Computed values

Sc3Te (space group Cmcm), (010) surface | r2SCAN+rVV10 | surface energy 1.07 J/m²
DyFeO3 (dysprosium ferrite) (space group Pnma), (100) surface plane | r2SCAN+U | adsorption energy of H on an anion -0.87 eV
Hf3C2As (space group P6_3/mmc), (0001) surface plane | DFT-r2SCAN | adsorption energy of F by r2SCAN -2.825 eV
Fe3CoAl4 (space group P4/mmm) | r2SCAN, from the Fermi surface | mean plasma frequency 2.78 eV
RuGa15Bi8P8 (space group P1) | r2SCANh | magnetic moment 0.00 μB per atom
Ta5MnRu6 (space group Immm), (001) surface plane | DFT-r2SCAN | adsorption energy of H by r2SCAN -0.87 eV | adsorption energy of CO by r2SCAN -2.42 eV | adsorption energy of H less that of CO by r2SCAN 1.55 eV
InGeSe3 (space group P-31m), (0001) surface plane | r2SCAN+rVV10 | ionization energy 6.19 eV
SrZnAl (space group Pnma) | DFT-r2SCAN | magnetic moment 0.00 μB per atom
Bi2Ga2Te5 (space group P-3m1), (0001) surface plane | DFT (LDA) | work function 4.83 eV
Ag2CdGeS4 (space group Pna2_1) | DFT-r2SCAN | density 4.76 g/cm³ | energy above competing phases -14 meV/atom | cohesive energy 3.26 eV/atom; vs measured: density = 4.827 g/cm³ (orthorhombic, Pna2_1, X-ray density)
Sr2La2O5 (space group Cmce) | r2SCAN+rVV10 | depth of the self-trapped hole's level 1.32 eV | hole self-trapping energy 0.388 eV
SrW4O12 (space group Im-3m) | DFT-PBEsol | bulk modulus 241 GPa